First-principles data

Lu4Hf3S12 (P-3); r2SCAN+D4; calculated least direct gap 2.28 eV
tetragonal Mn5Rh4Au4Sn intermetallic (#129); DFT-r2SCAN; energy of formation -0.42 eV/atom
Sr5Bi3 (P63/mcm); DFT-r2SCAN (remark: the magnetic order is undecided); net moment 0.12 μB/atom
AuGaO2 (R-3m); DFT-r2SCAN; energy of formation -1.32 eV/atom